DFT results

At the LDA level, SrCu7O12 (space group Im-3) shows a near-Fermi-level density of states (DOS, window half-width ≈ 0.4 eV) of 0.680 states/eV per atom.